Within RPBE, omega-phase Ti is found to have a computed bandgap of 0.00 eV. In the lab, Ti (hexagonal) shows a band gap of 0 eV (a metal, no gap).